Calculated properties

rev-vdW-DF2 predicts that a parallel bilayer of BN midway between Ab Bc and Ab Ca stacking (under a vertical pressure of 8 GPa, sites lettered from the bottom, anions in capitals) (remark: not checked against measurements; sensitive to the choice of valence shells) has an energy (enthalpy) relative to Ab Bc stacking of 13.35 meV per unit cell and an interlayer spacing d (between the facing atomic planes) of 2.926 Å.